Simulation summary

- 4H-SiC(0001), with one H on each top Si atom, etch step (*C)2SiH2 + H(g) → (*C)SiH3 + *C• (H• breaking the Si-C back bond, from the Si side; once the site has reacted with 1 H2), 0.98 nm² cell: rev-vdW-DF2//r2SCAN+rVV10 (remark: r2SCAN+rVV10 missed its lab check on barriers; a lower path may exist; on the hexagonally stacked one of this polytype's two terraces; other bonds change too; semilocal DFT tends to lower or remove radicals' barriers) energy barrier for the reverse reaction 0.35 eV
- gaseous Ir(EtCp), name: (ethylcyclopentadienyl)iridium: B2GP-PLYP-D3(BJ)//ωB97X-D3(BJ) (remark: not checked against measurements) vertical IE 6.31 eV, adiabatic ionization energy 6.15 eV, EA_vert 0.99 eV, adiabatic EA 1.08 eV, vertical detachment energy of the anion 1.24 eV
- amorphous InGaZnO_x (In/Ga/Zn molar ratio 2/1/3), Zn atom (bonded to 4 O at 1.94 to 2.00 Å), non-defective cell, melt-quench realization 1: HSE06 on r2SCAN geometries (remark: such values missed their lab check; a learned potential made the glass) ⁶⁷Zn quadrupolar coupling constant C_Q 21.2 MHz
- bulk solid InF3 (R-3c), etch reaction InF3(s) + C2H6(g) → InF2(C2H5)(g) + HF(g): r2SCAN+rVV10 net reaction energy per atom removed 4.12 eV
- TiC (Fm-3m, No. 225), manganese atom occupying a carbon lattice site: RPBE on r2SCAN geometries (remark: not checked against measurements) solution energy of Mn relative to bulk Mn and diamond 4.99 eV
- silicon (100)-(2×1) with a single fluorine on each dimer atom, etch step (*Ge)SiF3 + *Ge-F → *Ge + *Ge + SiF4(g) (SiF4 leaving, with a neighbour's F; once the site has reacted with 2 F2; Ge in place of two of the site's Si neighbours), surface unit cell of 1.18 nm²: r2SCAN+rVV10 (remark: this method missed its lab check on desorption) energy change of reaction through to fully separated products -0.09 eV, energy of the desorbed gaseous product relative to its adsorbed state 0.42 eV
- an O vacancy near the interface of monoclinic HfO2(001) on amorphous SiO2, 2.0 Å into the amorphous SiO2 from interface 1, at a site bonded to 2 Si: DFT-HSE06 (remark: one site in one model; a metastable level; a nearby site is lower; a lower state of another sort isn't counted; this method missed its lab check; includes rebonding) optical level for charge +1 to 0, above the valence-band maximum of monoclinic HfO2 5.93 eV, reorganization energy in the final charge state, q = +1 → 0 1.91 eV, optical level for charge 0 to +1, above the valence-band maximum of monoclinic HfO2 0.40 eV, reorganization energy in the final charge state, q = 0 → +1 3.63 eV, ΔQ between the relaxed geometries of charge states +1 and 0 12.8 amu^½ Å
- gas-phase dissociative ionization e⁻ + AlMe2(CH2SiMe3) → AlMe2⁺ + CH2SiMe3 + 2 e⁻: PBE0-D3(BJ)//ωB97X-D3(BJ) (remark: not checked against measurements) thermodynamic threshold (T = 0 K) 9.66 eV
- Al in place of one Si atom 0.3 Å below the Si-terminated C49-TiSi2(021) surface, axes a < c < b: r2SCAN+rVV10 on rescaled rev-vdW-DF2 geometries (remark: the same calculation in rev-vdW-DF2 missed its lab check on pure metals; the real surface would probably be partly covered by its own adatoms) substitutional energy of Al at the Si site (μ_Al and μ_Si from the pure solids) 0.33 eV, segregation energy E_seg with respect to the same type of site at a depth of 5.1 Å (negative if this site is favoured) 0.19 eV
- amorphous InGaZnO_x (In/Ga/Zn molar ratio 5/1/6), In atom (neighbours O at 2.05, 2.13, 2.14, 2.18 and 2.19 Å; nearest metal Ga at 3.05 Å; 3.72 Å from the defect) at interstitial H (charge +1; as a hydroxyl; nearest metals Zn at 2.4 Å, Zn at 2.4 Å, In at 2.5 Å, Zn at 2.8 Å and In at 2.9 Å): HSE06 ΔSCF on r2SCAN geometries (remark: not checked against measurements; a learned potential made the glass; without the cell's charged background, about 0.2 eV higher per unit of positive charge) core-electron binding energy shift ΔCEBE of In 3d from the In mean in the defect-free film 0.10 eV
- Co (#194), close-packed step edges (alternating A/B) on the (0001) face, non-reconstructed (01-18) vicinal with single-height steps separating terraces of width 8.5 Å, per-step average over the alternating pair: r2SCAN+rVV10 on rescaled PBEsol geometries (remark: this method missed its lab check) step formation energy E_step per unit cell along the step 470 meV, step formation energy β per unit length 190.5 meV/Å
- H_i in low-density a-InGaZnO4 (ρ = 5.24 g/cm³), site-averaged, E_F at the CBM, relative to ½H2: DD-PBE0 (remark: a learned potential made the glass; not checked against measurements) E_f (q = +1) -0.13 eV, formation energy in charge state -1 (hydride configurations only for charge -1) 0.34 eV